The reaction N-H* + Hf(NEtMe)4 → N-Hf(NEtMe)3* + HNEtMe (Hf(NEtMe)4 = tetrakis(ethylmethylamido)hafnium) at a full inhibitor layer of acetylacetone (enol) (bound by Hacac + NH2* → C5H7O2* + NH3; 3.4 per nm²), less one molecule per cell, on non-crystalline Si₃N₄ with 4.3 surface NH₂ and 4.3 surface NH per square nanometer (1.16 nm² cell) was studied in ωB97M-V//r²SCAN+rVV10 (remark: not checked against measurements; from a constrained structure, not a true saddle; its edge-sharing tetrahedra may be unusually reactive; one patch of a glass that a learned potential made; the slab has a lower form), where its transition-state energy relative to the separated reactants equals 1.21 eV and its inhibitor-induced shift in transition-state energy (inhibited minus uninhibited surface, each at its best site) equals 2.02 eV.
The reaction O-[C3H9Si]* + Hf(MeCp)2Me2 → O-Hf(MeCp)2Me* + [C3H9Si]Me (Hf(MeCp)2Me2 = dimethylbis(methylcyclopentadienyl)hafnium) at a full inhibitor layer of (dimethylamino)trimethylsilane (bound by SiMe3(NMe2) + H* → SiC3H9* + C2H7N; 2.5 per nm²) on amorphous HfO2 with 6.7 OH per nm² (1.19 nm² cell) was studied in rev-vdW-DF2//r²SCAN+rVV10 (remark: not checked against measurements; from a constrained structure, not a true saddle; one patch of a glass that a learned potential made), where its transition-state energy relative to the separated reactants equals 3.13 eV and its energy barrier with respect to the adsorbed state equals 3.79 eV.
Within optB88-vdW//r²SCAN+rVV10, the reaction MoO2Cl2 → MoOCl2* + O* at a full inhibitor layer of ethanol (bound by EtOH → C2H5O* + ½ H2; 5.9 per nm²) on bare Mo(110) surface (1.54 nm² cell) (remark: not checked against measurements; from a constrained structure, not a true saddle; the inhibitors move aside, over an unknown barrier; the top may be a constrained point on the way into the layer) is found to have a transition-state energy relative to the separated reactants of -0.87 eV and an inhibitor-induced shift in transition-state energy (inhibited minus uninhibited surface, each at its best site) of 3.76 eV.
Within optB88-vdW//r²SCAN+rVV10, the reaction Hf(NMe2)4 → Hf(NMe2)3* + NMe2* (Hf(NMe2)4 = tetrakis(dimethylamido)hafnium) at a full inhibitor layer of diethyl sulfide (bound by Et2S → C2H5S* + C2H5*; 2.7 per nm²) on bare W(110) (1.48 nm² cell) (remark: not checked against measurements; the inhibitors move aside, over an unknown barrier) is found to have a transition-state energy relative to the separated reactants of 1.63 eV, an energy barrier with respect to the adsorbed state of 2.56 eV, an inhibitor-induced shift in transition-state energy (inhibited minus uninhibited surface, each at its best site) of 4.59 eV and a reaction energy with the products still adsorbed, referenced to the separated reactants of 1.06 eV.